First-principles data

Formula  Space group  Functional  Atomic volume [Å^3/atom]
Li2GaGeO3N  Ama2, no. 40  HSE06 hybrid DFT  11.2
HfSbTe  Immm, no. 71  r2SCAN meta-GGA  25.4